With SevenNet-l3i5 (machine-learned potential), we obtain for orthorhombic indium suboxide in Imma a mean atomic volume of 19.9 Å³/atom. Calculations on Al2GaN2As in I4mm with rMS-RPBEl yield a formation energy per atom of -0.10 eV atom⁻¹.